Simulation summary

Al2Cl2IBr3 [P1] / r2SCAN+D4 (remark: doubtful: it includes the strain energy of another functional's geometry) / mixing energy relative to AlClBr2 and AlClI2 in the P1 structure 5.821 meV/atom
AlClIBr [P1] / PBEsol+D3 (remark: doubtful: it includes the strain energy of another functional's geometry) / mixing energy relative to AlClBr2 and AlClI2 in the P1 structure 5.920 meV/atom
Al2Cl2I3Br [P1] / PBEsol+D3 (remark: doubtful: it includes the strain energy of another functional's geometry) / mixing energy relative to AlClBr2 and AlClI2 in the P1 structure 8.960 meV/atom